Calculated properties

At the HSE06 hybrid DFT level, C interstitial near the polar-face interfaces of SiO₂ on 4H-SiC, model 3 (a-SiO₂ on 4H-SiC(0001̄) (carbon face), 0.6 Å from interface 2 into the amorphous layer, 1 C + 1 O neighbours for q = +2, 1 C + 1 H + 1 O + 1 Si neighbours for q = -2) (remark: one site in one model; shallow levels aren't counted; includes a wider rearrangement of the stack) shows a stable charge state in the p-type limit (E_F at the top of the 4H-SiC valence band) of 2 e and a stable charge state at the CBM of 4H-SiC of 0.00 e.